Calculated properties

crystal & case & method & remark & result \\
\hline
substrate-free ZrO2 film with a thickness of 4 cation layers, cut parallel to the (001) plane of the polar Pca21 crystal & polarization along c, 1 F⁻ adsorbed on the positive surface and 1 O replaced by F on the negative surface per 27 Å² cell & PBEsol on r2SCAN+rVV10 geometries & not checked against measurements & surface energy (mean of both faces, relative to the crystal and free HF and H2O at 0 K) 0.95 J/m2; energy relative to the bulk monoclinic (P21/c) phase and free HF and H2O at 0 K 449.2 meV per cation; energy of the crystal that it was cut from relative to the bulk monoclinic (P21/c) phase 52.3 meV per cation; vacuum level at the polarization's positive face minus that at its negative face -1.05 eV \\
unsupported 5-cation-layer HfO2 (111) slab cleaved from the centrosymmetric orthorhombic Pbcn phase & planes indexed in a 4.9 × 5.7 × 5.2 Å lattice, strained by +3% along both in-plane axes, bare surfaces & LDA on r2SCAN+rVV10 geometries & not checked against measurements & surface energy (mean of both faces, relative to the equally strained crystal) 1.54 J/m2; energy relative to the bulk monoclinic (P21/c) phase without strain 772.1 meV per cation; energy of the equally strained crystal that it was cut from relative to the bulk monoclinic (P21/c) phase without strain 282.4 meV per cation; magnitude of the difference between its faces' vacuum levels 0.00 eV \\
a free-standing (010) film of 8 cation layers cut from polar orthorhombic (Pca21) Hf0.5Zr0.5O2 & polar axis c, Hf and Zr in alternate planes, bare & LDA on r2SCAN+rVV10 geometries & not checked against measurements & surface energy (mean of both faces) 2.02 J/m2; energy relative to the bulk monoclinic (P21/c) phase 462.6 meV per cation; energy of the crystal that it was cut from relative to the bulk monoclinic (P21/c) phase 43.3 meV per cation; magnitude of the difference between its faces' vacuum levels 0.00 eV \\